Simulation summary

[scalar-relativistic r2SCAN] an isolated pair of neutral Kr and Pb atoms, lowest electronic state found, spin-unrestricted: net number of unpaired spins (2.4 Å apart) = 2, net number of unpaired spins (2.6 Å apart) = 2, net number of unpaired spins (2.8 Å apart) = 2, net number of unpaired spins (3 Å apart) = 2, net number of unpaired spins (3.25 Å apart) = 2
[scalar-relativistic ωB97M-V] Ge + Ge system (two neutral atoms in free space), lowest electronic state found, unrestricted calculation (remark: unlike r2SCAN's): net number of unpaired spins (0.5 Å apart) = 0.00
[scalar-relativistic LDA] an isolated pair of neutral Y atoms, lowest electronic state found, spin-unrestricted (remark: unlike r2SCAN's): net number of unpaired spins (1.8 Å apart) = 0.00, net number of unpaired spins (2.4 Å apart) = 0.00
[scalar-relativistic MP2] pair of neutral B and Pb atoms in vacuum, lowest electronic state found, unrestricted calculation (remark: unlike r2SCAN's): net number of unpaired spins (1.8 Å apart) = 1
[scalar-relativistic PBE0] pair of neutral O and Mo atoms in vacuum, lowest electronic state found, unrestricted calculation (remark: unlike r2SCAN's): net number of unpaired spins (0.15 Å apart) = 0.00, net number of unpaired spins (1.5 Å apart) = 2
[scalar-relativistic MP2] pair of neutral Kr and Ir atoms in vacuum, lowest electronic state found, unrestricted calculation (remark: unlike r2SCAN's): net number of unpaired spins (2.4 Å apart) = 1
[scalar-relativistic r2SCAN] an isolated pair of neutral Cu and Tc atoms, lowest electronic state found, spin-unrestricted: net number of unpaired spins (0.3 Å apart) = 2, net number of unpaired spins (0.35 Å apart) = 2, net number of unpaired spins (0.4 Å apart) = 0.00, net number of unpaired spins (0.45 Å apart) = 0.00, net number of unpaired spins (0.5 Å apart) = 2, net number of unpaired spins (0.6 Å apart) = 2
[scalar-relativistic r2SCAN] pair of neutral O and Sb atoms in vacuum, lowest electronic state found, unrestricted calculation: net number of unpaired spins (0.2 Å apart) = 1, net number of unpaired spins (0.25 Å apart) = 1, net number of unpaired spins (0.3 Å apart) = 1, net number of unpaired spins (0.35 Å apart) = 1, net number of unpaired spins (0.4 Å apart) = 3, net number of unpaired spins (0.45 Å apart) = 3
[scalar-relativistic r2SCAN] pair of neutral Cl and Ru atoms in vacuum, lowest electronic state found, unrestricted calculation: net number of unpaired spins (0.25 Å apart) = 3, net number of unpaired spins (0.4 Å apart) = 1, net number of unpaired spins (0.45 Å apart) = 1, net number of unpaired spins (0.5 Å apart) = 1, net number of unpaired spins (0.6 Å apart) = 1, net number of unpaired spins (0.7 Å apart) = 1
[scalar-relativistic LDA] pair of neutral Na and Ti atoms in vacuum, lowest electronic state found, unrestricted calculation (remark: unlike r2SCAN's): net number of unpaired spins (0.15 Å apart) = 1
[scalar-relativistic r2SCAN] pair of neutral Be and I atoms in vacuum, lowest electronic state found, unrestricted calculation (remark: the basis may hold a barely bound electron too tightly): net number of unpaired spins (0.3 Å apart) = 1
[scalar-relativistic r2SCAN] pair of neutral Nb and La atoms in vacuum, lowest electronic state found, unrestricted calculation: net number of unpaired spins (0.8 Å apart) = 0.00, net number of unpaired spins (0.9 Å apart) = 0.00, net number of unpaired spins (1 Å apart) = 0.00, net number of unpaired spins (1.1 Å apart) = 0.00, net number of unpaired spins (1.2 Å apart) = 2, net number of unpaired spins (1.3 Å apart) = 2
[scalar-relativistic ωB97M-V] pair of neutral Mo and Au atoms in vacuum, lowest electronic state found, unrestricted calculation (remark: unlike r2SCAN's): net number of unpaired spins (0.45 Å apart) = 1, net number of unpaired spins (0.7 Å apart) = 3, net number of unpaired spins (1.5 Å apart) = 3
[scalar-relativistic PBE0] pair of neutral Nb and Lu atoms in vacuum, lowest electronic state found, unrestricted calculation (remark: unlike r2SCAN's): net number of unpaired spins (1.4 Å apart) = 2, net number of unpaired spins (1.5 Å apart) = 2, net number of unpaired spins (1.6 Å apart) = 2, net number of unpaired spins (1.8 Å apart) = 2
[scalar-relativistic CCSD(T)] pair of neutral H and Ti atoms in vacuum, lowest electronic state found, unrestricted calculation (remark: less sure, as one determinant describes the pair poorly; unlike r2SCAN's): net number of unpaired spins (1.3 Å apart) = 1
[scalar-relativistic PBE0] pair of neutral Sb and W atoms in vacuum, lowest electronic state found, unrestricted calculation (remark: unlike r2SCAN's): net number of unpaired spins (0.4 Å apart) = 3
[scalar-relativistic r2SCAN] an isolated pair of neutral Te and Hg atoms, lowest electronic state found, spin-unrestricted: net number of unpaired spins (1 Å apart) = 0.00, net number of unpaired spins (1.1 Å apart) = 0.00, net number of unpaired spins (1.2 Å apart) = 0.00, net number of unpaired spins (1.3 Å apart) = 0.00, net number of unpaired spins (1.4 Å apart) = 0.00, net number of unpaired spins (1.5 Å apart) = 0.00
[scalar-relativistic Hartree-Fock] an isolated pair of neutral Kr and Re atoms, lowest electronic state found, spin-unrestricted (remark: unlike r2SCAN's): net number of unpaired spins (1.1 Å apart) = 3, net number of unpaired spins (1.3 Å apart) = 3, net number of unpaired spins (1.8 Å apart) = 5
[scalar-relativistic r2SCAN] pair of neutral He and Rh atoms in vacuum, lowest electronic state found, unrestricted calculation: net number of unpaired spins (2.4 Å apart) = 3, net number of unpaired spins (2.6 Å apart) = 3, net number of unpaired spins (2.8 Å apart) = 3
[scalar-relativistic r2SCAN] pair of neutral Mg and S atoms in vacuum, lowest electronic state found, unrestricted calculation: net number of unpaired spins (0.2 Å apart) = 2, net number of unpaired spins (0.25 Å apart) = 2, net number of unpaired spins (0.35 Å apart) = 4, net number of unpaired spins (0.4 Å apart) = 4, net number of unpaired spins (0.45 Å apart) = 0.00, net number of unpaired spins (0.5 Å apart) = 0.00
[scalar-relativistic r2SCAN] an isolated pair of neutral He and Ar atoms, lowest electronic state found, spin-unrestricted: net number of unpaired spins (0.05 Å apart) = 0.00, net number of unpaired spins (0.15 Å apart) = 2, net number of unpaired spins (0.2 Å apart) = 2, net number of unpaired spins (0.25 Å apart) = 0.00, net number of unpaired spins (0.3 Å apart) = 0.00, net number of unpaired spins (0.35 Å apart) = 0.00
[scalar-relativistic Hartree-Fock] an isolated pair of neutral B and Pt atoms, lowest electronic state found, spin-unrestricted (remark: unlike r2SCAN's): net number of unpaired spins (0.3 Å apart) = 3
[scalar-relativistic ωB97M-V] an isolated pair of neutral F and Hf atoms, lowest electronic state found, spin-unrestricted (remark: unlike r2SCAN's): net number of unpaired spins (0.8 Å apart) = 3
[scalar-relativistic CCSD(T)] pair of neutral Na and Bi atoms in vacuum, lowest electronic state found, unrestricted calculation (remark: unlike r2SCAN's): net number of unpaired spins (1.6 Å apart) = 0.00
[scalar-relativistic r2SCAN] pair of neutral Ca and Bi atoms in vacuum, lowest electronic state found, unrestricted calculation: net number of unpaired spins (0.3 Å apart) = 1, net number of unpaired spins (0.35 Å apart) = 1, net number of unpaired spins (0.4 Å apart) = 1, net number of unpaired spins (0.45 Å apart) = 1, net number of unpaired spins (0.5 Å apart) = 1, net number of unpaired spins (0.6 Å apart) = 1
[scalar-relativistic r2SCAN] pair of neutral K and Te atoms in vacuum, lowest electronic state found, unrestricted calculation: net number of unpaired spins (0.7 Å apart) = 3, net number of unpaired spins (0.8 Å apart) = 3, net number of unpaired spins (0.9 Å apart) = 1, net number of unpaired spins (1 Å apart) = 1, net number of unpaired spins (1.1 Å apart) = 1, net number of unpaired spins (1.2 Å apart) = 1
[scalar-relativistic r2SCAN] pair of neutral H and La atoms in vacuum, lowest electronic state found, unrestricted calculation (remark: spin-contaminated, so the true ground state's may differ): net number of unpaired spins (0.05 Å apart) = 2, net number of unpaired spins (0.07 Å apart) = 2, net number of unpaired spins (0.1 Å apart) = 2, net number of unpaired spins (0.125 Å apart) = 2, net number of unpaired spins (0.5 Å apart) = 0.00, net number of unpaired spins (0.6 Å apart) = 0.00
[scalar-relativistic r2SCAN] pair of neutral Kr and Au atoms in vacuum, lowest electronic state found, unrestricted calculation: net number of unpaired spins (2.4 Å apart) = 1, net number of unpaired spins (2.6 Å apart) = 1, net number of unpaired spins (2.8 Å apart) = 1, net number of unpaired spins (3 Å apart) = 1
[scalar-relativistic r2SCAN] pair of neutral Te and Au atoms in vacuum, lowest electronic state found, unrestricted calculation: net number of unpaired spins (0.9 Å apart) = 1, net number of unpaired spins (1 Å apart) = 1, net number of unpaired spins (1.1 Å apart) = 1, net number of unpaired spins (1.2 Å apart) = 1, net number of unpaired spins (1.3 Å apart) = 1, net number of unpaired spins (1.4 Å apart) = 1
[scalar-relativistic r2SCAN] pair of neutral In and Hf atoms in vacuum, lowest electronic state found, unrestricted calculation: net number of unpaired spins (0.9 Å apart) = 3, net number of unpaired spins (1 Å apart) = 5, net number of unpaired spins (1.1 Å apart) = 5, net number of unpaired spins (1.2 Å apart) = 5, net number of unpaired spins (1.3 Å apart) = 5, net number of unpaired spins (1.4 Å apart) = 5
[scalar-relativistic Hartree-Fock] an isolated pair of neutral As and La atoms, lowest electronic state found, spin-unrestricted (remark: unlike r2SCAN's): net number of unpaired spins (0.7 Å apart) = 6, net number of unpaired spins (1.6 Å apart) = 2, net number of unpaired spins (1.8 Å apart) = 2, net number of unpaired spins (2 Å apart) = 2, net number of unpaired spins (2.2 Å apart) = 2
[scalar-relativistic CCSD(T)] pair of neutral Ga and Ru atoms in vacuum, lowest electronic state found, unrestricted calculation (remark: unlike r2SCAN's): net number of unpaired spins (2 Å apart) = 3